Computed values

Q: What does r2SCAN give for the Fe_N + N_Fe antisite pair in cubic FeN in F-43m, no. 216 (charge: 0)?
A: The energy to exchange two nearby atoms is 6.95 eV.

Task: estimate the r2SCAN result for the Ta_Ti + Ti_Ta antisite pair in tetragonal C2TaTi in P4/mmm, no. 123 (charge: 0).
Answer: energy to exchange two nearby atoms 0.09 eV

Task: estimate the r2SCAN result for Al and Mo on each other's sites in MoAl12 in Im-3 (charge: 0).
Answer: energy to exchange two nearby atoms 1.82 eV

Task: estimate the r2SCAN result for the Al_Mn + Mn_Al antisite pair in hexagonal Al10Mn3 in P63/mmc, no. 194 (charge: 0).
Answer: energy to exchange two nearby atoms 1.06 eV

Q: What does r2SCAN give for N and Zr on each other's sites in c-Zr3N4 in I-43d (charge: 0) (remark: ends as another defect, in which an exchanged atom lies far from the site that it was given)?
A: The energy to exchange two nearby atoms is 15.64 eV.

Q: What does r2SCAN+rVV10 give for Ti and Zr on each other's sites in ZrTiSe4 in P2/m (charge: 0)?
A: The energy to exchange two nearby atoms is -0.06 eV.

Task: estimate the r2SCAN result for Ag and Mg on each other's sites in AgMg2GaS4 in I-42m (charge: 0).
Answer: energy to exchange two nearby atoms 0.52 eV

Task: estimate the r2SCAN result for the Ca_Sn + Sn_Ca antisite pair in nordenskiöldine (B2CaO6Sn) (charge: 0).
Answer: energy to exchange two nearby atoms 2.81 eV

Q: What does r2SCAN give for Al and F on each other's sites in alpha-AlF3 in R-3c (charge: 0) (remark: ends as another defect, in which an exchanged atom lies far from the site that it was given)?
A: The energy to exchange two nearby atoms is 8.05 eV.

Task: estimate the r2SCAN+rVV10 result for the Sb_Sr + Sr_Sb antisite pair in tetragonal SbSr2 in I4/mmm, no. 139 (charge: 0).
Answer: energy to exchange two nearby atoms 3.66 eV

Q: What does r2SCAN give for the La_Ta + Ta_La antisite pair in monoclinic LaO9Ta3 in P21/m, no. 11 (charge: 0)?
A: The energy to exchange two nearby atoms is 5.00 eV.

Task: estimate the r2SCAN result for the Sc–V antisite pair in tetragonal B2Ir5Sc2V in P4/mbm, no. 127 (charge: 0).
Answer: energy to exchange two nearby atoms 0.88 eV

Task: estimate the r2SCAN result for the Fe_Ga + Ga_Fe antisite pair in tetragonal FeGa5 in I4/mcm, no. 140 (charge: 0).
Answer: energy to exchange two nearby atoms 0.58 eV

Task: estimate the r2SCAN result for the C_P + P_C antisite pair in hexagonal CP2V4 in P-62m, no. 189 (charge: 0).
Answer: energy to exchange two nearby atoms 2.42 eV

Q: What does r2SCAN give for the Al_As + As_Al antisite pair in zinc-blende AlAs in F-43m, no. 216 (charge: 0)?
A: The energy to exchange two nearby atoms is 4.67 eV.

Q: What does r2SCAN give for Ba and Ru on each other's sites in 9R-BaRuO3 in R-3m (charge: 0) (remark: ends as another defect, in which an exchanged atom lies far from the site that it was given)?
A: The energy to exchange two nearby atoms is 6.75 eV.